Computed values

When chalcopyrite CuGaS2 (element: Cu) is calculated with harmonic phonons in HSE06 (as a correction to r²SCAN's), the HSE06 rms displacement of Cu along one axis at 0 K is 0.0528 Å and the HSE06 rms displacement of Cu along one axis at 298 K is 0.120 Å.